(010)-oriented La$_{6}$S$_{2}$SeTe$_{3}$ surface (space group No. 12), d$_{slab}$ = 19.3 Å | vdW-DF (remark: doubtful: it includes the strain energy of another functional's geometry) | specific surface energy 0.95 J/m²